crystal, space group, case, method, remark, E − E(P-6m2 ordering) [meV atom⁻¹]
WSSe, P-3m1, P-3m1 order with 0% unlike pairs, vdW-DF-C09, doubtful: it includes the strain energy of another functional's geometry, 0.373